Calculated properties

[PET-OMat-S (machine-learned potential)] Ba2ZrRuO6 (P4/mmm), barium-site cesium, on 1 of 8 sublattice sites: substitutional energy = 3.55 eV
[PET-OMat-S (machine-learned potential)] Sb4S3Te3 (P1), tellurium-site bromine (site 3 of 3), on 1 of 9 sublattice sites (remark: doubtful: it includes the strain energy of another functional's geometry): substitutional energy = -0.57 eV
[PET-OMat-S (machine-learned potential)] MgZnTe2 (R3m), zinc-site silver (site 1 of 2), on 1 of 8 sublattice sites: substitutional energy = 0.89 eV
[DFT (PBE)] Sn3Si5Ge8 (Pmm2), silicon-site gallium (site 3 of 4), on 1 of 10 sublattice sites (remark: doubtful): substitutional energy = -0.19 eV